Calculated properties

| Compound | Case | Method | Remark | Result |
|---|---|---|---|---|
| AlMe2Cl adsorbed on amorphous Ta2O5 with 4.7 OH per nm² | non-dissociative adsorption, θ = 0.79 nm⁻² | ωB97M-V//r²SCAN+rVV10 | not checked against measurements; one small patch, and a learned potential made the glass; the surface is metastable, as it has a lower form | adsorption energy relative to ½ [AlMe2Cl]2 -1.48 eV |
| unpassivated clean InP(110) surface | reaction GaCH3(g) → GaCH3* (adsorption of a growth species), surface cell area 1.47 nm² | rev-vdW-DF2//r²SCAN+rVV10 | not checked against measurements | adsorption energy E_ads (negative if bound) -1.63 eV |
| AlMe2Cl adsorbed on Si(111), with one OH on each top Si atom | non-dissociative adsorption, θ = 0.87 nm⁻² | rev-vdW-DF2//r²SCAN+rVV10 | not checked against measurements; an idealized termination | adsorption energy relative to ½ [AlMe2Cl]2 -0.81 eV |
| atomic H adsorbate on the Cu(110) slab | 1.8 H/nm², most stable site | rev-vdW-DF2 | this method missed its lab check on pure metals | energy change per hydrogen atom adsorbed from H₂ gas (negative if energy is released) -0.08 eV |
| atomic F on the Al-terminated γ-TiAl(110) surface | indices of the four-atom cell, 1.5 F atoms/nm², most stable site | BEEF-vdW on rescaled rev-vdW-DF2 geometries | the same calculation in rev-vdW-DF2 missed its lab check on pure metals | adsorption energy (F taken from gaseous HF minus ½ H2, negative if exothermic) -1.56 eV |
| atomic fluorine adsorbed on the silicon-terminated (111) surface of NiSi₂ | 2.0 F/nm², most stable site | RPBE on rescaled rev-vdW-DF2 geometries | the same calculation in rev-vdW-DF2 missed its lab check on pure metals | adsorption energy (F taken from gaseous HF minus ½ H2, negative if exothermic) -1.33 eV |
| one CO molecule on free-standing pristine graphene | - | HSE06-D3(BJ) on r²SCAN+rVV10 geometries | r2SCAN+rVV10 missed its lab check on the few such cases measured | physisorption energy (negative if bound) -0.136 eV |
| individual Ne atom on a suspended, defect-free single-layer h-BN membrane | - | RPBE-D3(0) on r²SCAN+rVV10 geometries | r2SCAN+rVV10 missed its lab check on the few such cases measured | physisorption energy (negative if bound) -0.034 eV |
| atomic H on the Al-terminated Al3Ti(110) surface | 1.4 H atoms/nm², most stable site | r²SCAN+rVV10 on rescaled rev-vdW-DF2 geometries | the same calculation in rev-vdW-DF2 missed its lab check on pure metals | energy change per hydrogen atom adsorbed from H₂ gas (negative if energy is released) -0.17 eV |
| pristine (110) facet of GaP | reaction GaCH3(g) → GaCH3* (adsorption of a growth species), 1.25 nm² surface cell | RPBE//r²SCAN+rVV10 | not checked against measurements | adsorption energy (negative if bound) -1.29 eV |
| AlCl₃ on a fluorinated β-Ga₂O₃(010) slab with 2.9 terminal and 8.7 bridging F per square nanometre | non-dissociative adsorption, θ = 0.73 nm⁻² | rev-vdW-DF2//r²SCAN+rVV10 | not checked against measurements; the surface is metastable, as it has a lower form | adsorption energy using one-half the total energy of free Al₂Cl₆ as the zero -1.53 eV |
| AlMe2Cl adsorbed on bare α-MoO3(010) | coverage 0.77 per nm², intact | rev-vdW-DF2//r²SCAN+rVV10 | not checked against measurements; the gap nearly closes, so it's sensitive to the cell and method; at best metastable, as a reacted form is lower in r2SCAN+rVV10 | adsorption energy relative to ½ [AlMe2Cl]2 -0.14 eV |
| AlCl₃ adsorbed on GaN(101̄0) with one OH on each top Ga and one H on each top N | non-dissociative adsorption, θ = 1.01 nm⁻² | HSE06-D3//r²SCAN+rVV10 | not checked against measurements; at best metastable, as a reacted form is lower in r2SCAN+rVV10 | adsorption energy using one-half the total energy of free Al₂Cl₆ as the zero -1.80 eV |
| one He atom on free-standing pristine monolayer 1T-HfS2 | - | r²SCAN+rVV10 | r2SCAN+rVV10 missed its lab check on the few such cases measured | physisorption energy (negative if bound) -0.010 eV |
| AlMe2Cl adsorbed on bare C54-TiSi2(001) | coverage 0.64 per nm², intact | r²SCAN+rVV10 | not checked against measurements; the thin slab distorts; the surface is metastable, as it has a lower form; at best metastable, as a reacted form is lower in r2SCAN+rVV10 | adsorption energy relative to ½ [AlMe2Cl]2 -1.48 eV |
| one H2O molecule on free-standing pristine monolayer InSe | - | HSE06-D3(BJ) on r²SCAN+rVV10 geometries | r2SCAN+rVV10 missed its lab check on the few such cases measured | physisorption energy (negative if bound) -0.166 eV |
| P adatom on the mixed Al/Rh-terminated RhAl(110) surface | 1.3 P/nm², most stable site | BEEF-vdW on rescaled rev-vdW-DF2 geometries | the same calculation in rev-vdW-DF2 missed its lab check on pure metals | P chemisorption energy (gas ref. PH₃ − 3/2 H₂, exothermic negative) -0.71 eV |
| F adatom on the mixed Al/Sc-terminated Al₃Sc(111) surface | 1.1 F/nm², most stable site | rev-vdW-DF2 | this method missed its lab check on pure metals | adsorption energy (F taken from gaseous HF minus ½ H2, negative if exothermic) -1.80 eV |
| AlCl3 adsorbed on fluorinated rutile TiO2(110), with 5.2 terminal F and 5.2 bridging F per nm² | coverage 0.87 per nm², intact | rev-vdW-DF2//r²SCAN+rVV10 | not checked against measurements; the gap nearly closes, so it's sensitive to the cell and method; depends on the slab's thickness; the surface is metastable, as it has a lower form | adsorption energy using one-half the total energy of free Al₂Cl₆ as the zero -0.27 eV |
| AlMe2Cl adsorbed on bare β-Si3N4(0001) | non-dissociative adsorption, θ = 0.67 nm⁻² | r²SCAN+rVV10 | not checked against measurements; the surface is metastable, as it has a lower form; at best metastable, as a reacted form is lower in r2SCAN+rVV10 | adsorption energy relative to ½ [AlMe2Cl]2 -3.46 eV |
| AlMe2Cl adsorbed on bare α-Al2O3(0001) | non-dissociative adsorption, θ = 0.73 nm⁻² | HSE06-D3//r²SCAN+rVV10 | not checked against measurements | adsorption energy relative to ½ [AlMe2Cl]2 -3.86 eV |
| atomic O on the stepped Ru(10-15) surface | 1.0 O/nm², most stable site | r²SCAN+rVV10 on rescaled rev-vdW-DF2 geometries | the same calculation in rev-vdW-DF2 missed its lab check on pure metals | O adsorption energy E_ads referenced to gas-phase H₂O minus H₂ (negative values are exothermic) -0.90 eV |
| F adatom on the mixed Al/Co-terminated CoAl(110) surface | 1.5 F/nm², most stable site | BEEF-vdW on rescaled rev-vdW-DF2 geometries | the same calculation in rev-vdW-DF2 missed its lab check on pure metals | adsorption energy (F taken from gaseous HF minus ½ H2, negative if exothermic) -0.91 eV |
| Al(CH3)2Cl/Re(0001) (clean surface) | non-dissociative adsorption, θ = 0.95 nm⁻² | rev-vdW-DF2 | the same calculation in r2SCAN+rVV10 missed its lab check; at best metastable, as a reacted form is lower in r2SCAN+rVV10 | adsorption energy relative to ½ [AlMe2Cl]2 -1.26 eV |